Simulation summary

r²SCAN run on YIrSi3 (I4mm) finished: total magnetic moment per atom = 0.00 μB/atom